Computed values

[r2SCAN+rVV10] Ta2MoO8 (space group Cmcm): shear modulus = 61 GPa, Young's modulus = 163 GPa
[r2SCAN] MoIn15Al16Sb32 (space group P-42m, tetragonal) (remark: the magnetic order is undecided): net magnetic moment = 0.05 μB per atom
[r2SCAN] ZnAlPS (space group Cc, monoclinic): calculated least direct gap = 2.66 eV
[r2SCAN] Zn18GaZr20N40 (space group P1, triclinic): formation energy = -1.11 eV per atom
[r2SCAN] ThSiO (space group Cmcm, orthorhombic), (021) facet: adsorption energy of whole NH3 in r2SCAN = -0.99 eV
[r2SCAN+rVV10] 1T-VS2: exfoliation energy = 23.5 meV/Å², exfoliation energy without the dispersion term = 5.3 meV/Å²
[a learned potential, on a structure that the potential relaxed and DFT didn't] NaPb4O8 (space group F-43m, cubic): volume by a learned potential, on a structure that it relaxed and DFT didn't = 16.32 Å³ per atom, formation energy by a learned potential, on a structure that it relaxed and DFT didn't = -0.951 eV per atom, energy above rivals by a learned potential, on a structure that it relaxed and DFT didn't = 138 meV per atom
[r2SCAN+rVV10] K2ZnSiSe4 (space group I-42m, tetragonal): density = 4.02 g/cm³, energy above competing phases = 5 meV/atom, cohesive energy = 3.44 eV/atom
[PBEsol] BaCuGe (space group P6_3/mmc, hexagonal): net magnetic moment = 0.00 μB per atom
[r2SCAN] SrCoAl4 (space group P6/mmm): formation energy = -0.31 eV per atom
[r2SCAN] Sc3W8N16 (space group R-3m, rhombohedral): formation energy = -0.86 eV per atom
[r2SCAN+rVV10] Mg4In4SiTe12 (space group I-4, tetragonal): net magnetic moment = 0.00 μB per atom